Computed values

Crystal, System, Functional, Remark, log10[uptake rate on Ru(0001) / uptake rate on SiO2] at 150 °C, log10[uptake rate on Ru(0001) / uptake rate on SiO2] at 250 °C, log10[uptake rate on Ru(0001) / uptake rate on SiO2] at 350 °C
bare Ru(0001) versus amorphous SiO2 with 4.1 OH per nm², "initial uptake of tetrakis(dimethylamido)titanium with no inhibitor, precursor at 10 Pa", transition-state theory on optB88-vdW//r2SCAN+rVV10 (no better than guessing on published processes), "r2SCAN+rVV10 missed its lab check on sticking probabilities; first steps on ideal surfaces, not a film's selectivity; one patch of a glass that a learned potential made; the slab has a lower form; this approach missed its lab check on selectivity; uptake on Ru(0001) may be too high; uptake on SiO2 may be too high", 0.0, 0.0, 0.0